First-principles data

compound & symmetry & case & theory & remark & result \\
\hline
HfPt2Si2 & I4/mmm & neutral Si vacancy, 25-atom cell & DFT-PBEsol & - & density of states N(E) averaged over approximately E$_{F}$ ± 0.4 eV 0.496 states/eV per atom \\
Mo4As3P & Pm & Sb substituting for As (site 1 of 3), 1 in 12 & BEEF-vdW & - & density of states N(E) averaged over approximately E$_{F}$ ± 0.4 eV 0.661 states/eV per atom \\
La$_{4}$In$_{2}$O & I4/mmm & neutral O vacancy (VO), supercell of 35 atoms & DFT-HSE06 & - & density of states N(E) averaged over approximately E$_{F}$ ± 0.4 eV 0.568 states/eV per atom \\
HfTaW$_{2}$Si$_{2}$ & Fmm2 & Ti dopant on a W site (TiW), dopant: Ti, 12.5% & DFT-PBEsol & - & density of states N(E) averaged over approximately E$_{F}$ ± 0.4 eV 0.660 states/eV per atom \\
Cs$_{2}$WSBr$_{5}$ & I4mm & N dopant on a S site (NS), sublattice concentration 1/4 & DFT-PBEsol & doubtful: the average over energy may be far from the value at the Fermi level itself, and can even change the other way & density of states N(E) averaged over approximately E$_{F}$ ± 0.4 eV 0.377 states/eV per atom \\
Si$_{2}$C & Cm & - & HISS & - & density of states N(E) averaged over approximately E$_{F}$ ± 0.4 eV 0.086 states/eV per atom \\
InGaSb2 & C222 & Hg substituting for In, 1 in 8 & DFT-r2SCAN & - & density of states N(E) averaged over approximately E$_{F}$ ± 0.4 eV 0.367 states/eV per atom \\
TiRh$_{2}$Sn & I4/mmm & neutral Sn vacancy (VSn), supercell of 32 atoms & SOGGA11 & doubtful: the average over energy may be far from the value at the Fermi level itself, and can even change the other way & density of states N(E) averaged over approximately E$_{F}$ ± 0.4 eV 0.459 states/eV per atom \\
Mg$_{2}$FeCo$_{3}$ & R-3m & Ga dopant on a Co site (GaCo), sublattice concentration 1/12 & DFT-HSE06 & - & density of states N(E) averaged over approximately E$_{F}$ ± 0.4 eV 0.272 states/eV per atom; degree of spin polarisation around E$_{F}$ -1.20 %; highest spin magnetic moment among all atomic sites 3.358 μ_B \\
Mg2In4Ga & P1 & - & SG4 & - & density of states N(E) averaged over approximately E$_{F}$ ± 0.4 eV 0.412 states/eV per atom \\
AuIn$_{2}$ & Fm-3m & Ti dopant on an In site (TiIn), sublattice concentration 1/16 & vdW-DF-C09 & - & density of states N(E) averaged over approximately E$_{F}$ ± 0.4 eV 0.422 states/eV per atom \\
La3Pt8Ni & R-3m & Y substituting for La (20-fold site), 1 in 12 & DFT-PBEsol & - & density of states N(E) averaged over approximately E$_{F}$ ± 0.4 eV 0.677 states/eV per atom \\